Calculated properties

Within HISS, a Ga dangling bond with three N back-bonds and added OH near the SiO2 interface on the polar faces of Al0.25Ga0.75N (cation-polar (0001) Al0.25Ga0.75N/SiO2 interface #1, site 0.6 Å into Al0.25Ga0.75N) (remark: one site in one model; a metastable level in HSE06; a lower structure may be missing; the passivant also bonds to other atoms; the same calculation in HSE06 missed its lab check) is found to have a transition level above valence band of Al0.25Ga0.75N (+2/+1) of 0.79 eV and a transition level above valence band of Al0.25Ga0.75N (+1/0) of 0.05 eV.
an N dangling bond (backed by two Si and one Ga) near the interface of Si3N4 on the polar faces of Al0.25Ga0.75N (1.3 Å into the amorphous Si3N4 from interface 1, the metal face, (0001), of Al0.25Ga0.75N against Si3N4) was studied in HISS (remark: one site in one model; the carrier is trapped on other atoms nearby; involves a charge at which the stack's own anions bond to each other; the same calculation in HSE06 missed its lab check), where its transition level above valence band of Al0.25Ga0.75N (+1/0) equals 1.40 eV.
an interstitial O atom near the interface of Al2O3 with Al0.25Ga0.75N(0001) (3.8 Å deep in amorphous Al2O3, from the Ga-face Al0.25Ga0.75N(0001) interface (no. 1), bonded to 2 Al and 1 O (charge 0) or to 3 Al (charge -2)) was studied in HSE06 (remark: one site in one model; a metastable level; this method missed its lab check), where its transition level above valence band of Al0.25Ga0.75N (0/-1) equals 1.74 eV, its transition level below conduction band of Al0.25Ga0.75N (0/-1) equals 1.98 eV, its transition level above valence band of amorphous Al2O3 (0/-1) equals 2.27 eV, its transition level below conduction band of amorphous Al2O3 (0/-1) equals 3.17 eV, its transition level above valence band of Al0.25Ga0.75N (-1/-2) equals 1.40 eV and its transition level below conduction band of Al0.25Ga0.75N (-1/-2) equals 2.32 eV.